Task: estimate the r2SCAN on HSE06 geometries result for a substitutional titanium impurity at the hafnium site next to a substitutional nitrogen impurity at the oxygen site in monoclinic hafnia (charge +2, spin 1/2, on the O site with 3 Hf at a mean 2.08 Å, about C1 symmetry, nucleus: Hf with 7 O at 2.06 to 2.26 Å, 3.1 Å from the atom with the most spin) (remark: hardly checked against measurements for such a metal; the isotropic part lacks core polarization).
Answer: Hf-177 isotropic HFCC 19.9 MHz and dipolar ¹⁷⁷Hf hyperfine coupling constant T (A∥ = a_iso + 2T) 1.64 MHz